{"formula": "TiV4Cr", "sg": "C2/m, monoclinic", "case": "(010) slab, 6.2 Å thick", "xc": "HSE", "calculated band-gap energy [eV]": 0.00}
{"formula": "TiIrSi", "sg": "P-62m", "xc": "GGA-PBEsol", "calculated band-gap energy [eV]": 0.00}
{"formula": "ordered Mg0.5Cd0.5S0.5Se0.5", "sg": "Pmn21, orthorhombic", "case": "(100) slab, 10.4 Å thick", "xc": "HSE", "calculated band-gap energy [eV]": 3.08}
{"formula": "Ti7Mn2", "sg": "C2/m, monoclinic", "case": "(110) slab, 11.5 Å thick", "xc": "GGA-PBEsol", "calculated band-gap energy [eV]": 0.00}
{"formula": "YHOS", "sg": "P21/m, monoclinic", "case": "(010) slab, 5.8 Å thick", "xc": "GGA-PBEsol", "calculated band-gap energy [eV]": 2.67}
{"formula": "RuSn4", "sg": "Ccce, orthorhombic", "case": "(110) slab, 5.5 Å thick", "xc": "HSE", "calculated band-gap energy [eV]": 0.00}
{"formula": "VRh3Ga2", "sg": "P4/mmm, tetragonal", "case": "(110) slab, 6.0 Å thick", "xc": "HSE12s", "calculated band-gap energy [eV]": 0.00}
{"formula": "ordered Cd0.5Zn0.5Se0.75Te0.25", "sg": "R3m, rhombohedral", "case": "(11-20) slab, 6.3 Å thick", "xc": "r²SCAN", "calculated band-gap energy [eV]": 1.94}